ScRh3Si2 [No. 74] / r²SCAN / elastic constant (C11): 404 GPa / elastic constant (C12): 117 GPa / elastic constant (C13): 118 GPa / elastic constant (C22): 322 GPa / elastic constant (C23): 90.6 GPa / elastic constant (C33): 264 GPa
Cs5BrF4 [No. 12] / r2SCAN+rVV10 / energy above hull: 50 meV/atom / cohesive energy: 3.59 eV/atom / density: 4.53 g/cm³
ScZr4Zn5 [P4/mmm] / r²SCAN / states at the Fermi level per eV per atom of its element (Sc 3d): 1.03 / states at the Fermi level per eV per atom of its element (Zr 4d): 0.81 / states at the Fermi level per eV per atom of its element (Zn 3d): 0.011
KAlBr6 [No. 1] / r2SCAN+rVV10 / hole mass (at 7° from a): 3.8 m_e / hole mass (at 25° from [111]): 7.9 m_e / hole mass (at 14° from [01−1]): 12 m_e
ordered Nb3Sn0.75Ge0.25 [No. 47] / r²SCAN / interband ε2 (3 eV): 21 / interband ε2 (5 eV): 9.6
BaPdAu11 [No. 12] / r²SCAN / mean Bader charge (Ba): 1.42 e / mean Bader charge (Pd): 0.00 e / mean Bader charge (Au): -0.13 e
Sr4PdAg2 [No. 12] / r²SCAN / resistivity times mean free path along worst axis: 40.3 ×10⁻¹⁶ Ω m²
K3Na3CuBr8 [No. 12] / r2SCAN+U+rVV10 / largest spin moment within a sphere: 0.51 μB